compound  symmetry  system  method  lowest Γ-point phonon frequency excluding acoustic modes (imaginary reported as negative) [cm-1]
Bi2Ti4Sb5As  Amm2  +2.4% biaxial (010) strain at constant perpendicular cell length  PET-OMat-S (machine-learned potential)  56.37
Sr2H4SeS3  Cm  -1% strain applied along the [001] axis  r2SCAN+D3(BJ)  24.13
Na2Mg2AsBi  P4mm  -  PET-OMat-S (machine-learned potential)  62.74
AuAgBr2Cl2  P-1  (001) in-plane biaxial strain of -1.5%  rVV10  26.27
Ga3V2Ti  Cmmm  -  LDA  173.4
Zn4MgSe3Te2  R3m  -  GGA-PBEsol  25.61
N  P63/mmc  -  MACE-MPA-0+D3(BJ) (machine-learned potential)  -46.17
cubic MoBaO3  -  (001) in-plane biaxial strain of +2.4%  PET-MAD-S 1.6 (machine-learned potential)  133.0
PdAg3  Pm-3m  -  EAM (force field)  117.1
Co2TaTiGe2  P4mm  -  r²SCAN  116.3
In3AlPSb3  R3m  on the lattice of Ga3AlPSb3  MACE-MPA-0 (machine-learned potential)  11.73
Cd2OTe  I-42d  +3% biaxial strain in the (001) plane  PET-OMat-S (machine-learned potential)  45.27